Computed values

According to r²SCANh, Ca2ZnMn2(CN2)5 [#12] has a computed least direct gap of 3.72 eV, a density of 3.05 g/cm³ and an energy above competing phases of 29 meV/atom.
At the r2SCAN meta-GGA level, LiHf2ZrRu2Ir3Al2Si [#44] shows a computed least direct gap of 0.84 eV.
According to HSE06 hybrid DFT, Sr2Bi2W3SiO16 [#81] has a computed least direct gap of 4.56 eV and a computed band gap with spin-orbit coupling of 4.09 eV.
According to HSE06 hybrid DFT, In2AlN3 [Cmc21] has a computed least direct gap of 2.06 eV.
According to HSE06 hybrid DFT, CeTe2O6 [#60] has a computed least direct gap of 2.58 eV and a computed band gap with spin-orbit coupling of 2.35 eV.
According to HSE06 hybrid DFT, Sr2Sn [#62] has a computed least direct gap of 0.54 eV and a computed band gap with spin-orbit coupling of 0.51 eV.
According to HSE06 hybrid DFT, K3Nb3O6(BO3)2 [#26] has a computed least direct gap of 3.95 eV.
According to HSE06 hybrid DFT, sanbornite (BaSi2O5) has a computed least direct gap of 6.83 eV.